DFT results

- gas-phase dissociation Pt(CO)2(NMe3)⁺ → Pt(CO)2⁺ + NMe3: ωB97M-V//ωB97X-D3(BJ) (remark: not checked against measurements; far from the other functionals) dissociation energy at 0 K 2.30 eV
- reaction Cr(CO)₄(OH₂)⁺(g) → Cr(CO)₃(OH₂)⁺(g) + CO(g): ωB97M-V//ωB97X-D3(BJ) (remark: not checked against measurements; far from the other functionals; the double hybrid and the other functionals disagree; a ground state's spin is unsure) dissociation energy at 0 K 0.50 eV
- gas-phase dissociation Hf(vinyl)(NMe2)3⁻ → Hf(vinyl)(NMe2)2 + NMe2⁻: ωB97M-V//ωB97X-D3(BJ) (remark: not checked against measurements; the ion is at best metastable) dissociation energy at 0 K 3.35 eV
- reaction Sb(NCO)₃⁺(g) → Sb(NCO)₂⁺(g) + NCO(g): ωB97M-V//ωB97X-D3(BJ) (remark: not checked against measurements) dissociation energy at 0 K 1.30 eV
- gas-phase dissociation CoCp(CO)(py)⁺ → Co(CO)(py)⁺ + Cp, py: pyridine: ωB97M-V//ωB97X-D3(BJ) (remark: not checked against measurements; the double hybrid and the other functionals disagree) dissociation energy at 0 K 2.77 eV
- gas-phase cleavage of SeH(NiPr₂)⁺ into SeH and the rearranged NiPr₂⁺ cation: ωB97M-V//ωB97X-D3(BJ) (remark: not checked against measurements; the ion is at best metastable) dissociation energy at 0 K -0.76 eV
- gas-phase dissociation LaEt2(NH2)⁻ → LaEt2⁻ (rearranged) + NH2: ωB97M-V//ωB97X-D3(BJ) (remark: not checked against measurements) dissociation energy at 0 K 3.76 eV
- the gas-phase dissociation AsH(OiPr)2⁺ → As(OiPr)2 + H⁺: ωB97M-V//ωB97X-D3(BJ) (remark: not checked against measurements) dissociation energy at 0 K 7.75 eV
- gas-phase dissociation Si(NMe2)3(OEt)⁺ → Si(NMe2)2(OEt) + NMe2⁺ (rearranged): ωB97M-V//ωB97X-D3(BJ) (remark: not checked against measurements) dissociation energy at 0 K 2.88 eV
- the gas-phase dissociation WO2(NEt2)2⁻ → WO2(NEt2)⁻ + NEt2: ωB97M-V//ωB97X-D3(BJ) (remark: not checked against measurements) dissociation energy at 0 K 2.66 eV
- gas-phase dissociation Te(NH2)(OtBu)⁻ → Te(NH2)⁻ + OtBu: ωB97M-V//ωB97X-D3(BJ) (remark: not checked against measurements) dissociation energy at 0 K 1.45 eV
- gas-phase dissociation Y(iPr)Cl2⁺ → Y(iPr)Cl + Cl⁺: ωB97M-V//ωB97X-D3(BJ) (remark: not checked against measurements) dissociation energy at 0 K 10.81 eV